With our DFT code (r2SCAN), we obtain for the NbN/HfO2 (1.8 nm)/SiO2 (1 nm) gate stack with 1 Al in the cap plane, 3 N in the oxygen plane and 2 vacancies in the second plane a threshold voltage of -0.220 V, a log10 of the gate leakage of -3.38 A/cm² and an effective work function of 4.00 eV.
With drift-diffusion with the PBEsol barrier (HSE06 oxide band edges), we obtain for TiC/HfO2/SiO2 (t_HfO2 = 1.8 nm, t_SiO2 = 0.7 nm, O plane with 1 N, contact plane with 4 Hf) a threshold voltage of -0.377 V and a channel charge of 17.7 10¹²/cm².
Calculations on WC on the HfO2/SiO2 bilayer dielectric (1.8 nm/0.5 nm) with 2 tantalum atom(s) at the contact plane and 2 yttrium atom(s) at the cap plane with VASP (PBE) yield a threshold voltage of 0.523 V, a log10 of the gate leakage of -3.82 A/cm², a channel charge of 3.08 10¹²/cm² and an effective work function of 4.72 eV.
Calculations on TiN/HfO2/SiO2 (t_HfO2 = 1.8 nm, t_SiO2 = 0.5 nm, O plane with 3 N, contact plane with 4 W) with our DFT code (PBE) yield a threshold voltage of 0.177 V, a channel charge of 9.79 10¹²/cm², an effective work function of 4.37 eV and a work of separation of 6.73 J/m².
Calculations on the TaC/HfO2 (2.5 nm)/SiO2 (0.5 nm) stack with 1 Sc in the cap plane, 3 C in the O plane and 2 W in the contact plane with VASP (PBE) yield a threshold voltage of 0.515 V, a log10 of the gate leakage of -7.16 A/cm², a channel charge of 2.74 10¹²/cm² and an effective work function of 4.72 eV.
With drift-diffusion with the PBEsol/HSE06 barrier, we obtain for MoC on the HfO2/SiO2 bilayer dielectric (2.9 nm/0.4 nm) with 2 platinum atom(s) at the contact plane and 1 aluminum atom(s) at the cap plane a threshold voltage of 0.379 V and a channel charge of 5.02 10¹²/cm².
With our DFT code (PBE), we obtain for HfN on 2.1 nm HfO2 and 0.6 nm SiO2, oxygen plane with 3 C a threshold voltage of 0.302 V, a log10 of the gate leakage of -4.68 A/cm², an effective work function of 4.51 eV and a work of separation of 8.74 J/m².